Simulation summary

Crystal; Case; Functional; Remark; Result
O_i near the a-SiO2/a-InGaZnO4 interface; 1.1 Å deep in the amorphous InGaZnO4 measured from interface #2, number of bonds: 3 to In for charge +2 e, 1 to Ga and 2 to Zn for charge -2 e; DFT (r2SCAN); "one site in one model; the glass itself may hold the carrier; the defect moves or rebonds away from this site; the same calculation in HSE06 missed its lab check"; transition level above valence band of amorphous InGaZnO4 (+1/0) 0.28 eV
an O vacancy near the interface of amorphous HfO2 on amorphous InGaZnO4; 2.4 Å into the amorphous InGaZnO4 from interface 1, at a site bonded to 1 Ga + 2 In + 1 Zn; HISS; "one site in one model; a metastable level in HSE06; the glass itself may hold the carrier; includes a wider rearrangement of the stack; the same calculation in HSE06 missed its lab check"; transition level above valence band of amorphous InGaZnO4 (+1/0) 2.94 eV
Al on Ga's site with added F near the interface of amorphous Al2O3 on amorphous InGaZnO4; 6.3 Å into the amorphous InGaZnO4 from interface 1; TASK; "one site in one model; the glass itself may hold the carrier; the same calculation in HSE06 missed its lab check"; transition level above valence band of amorphous InGaZnO4 (0/-1) 0.00 eV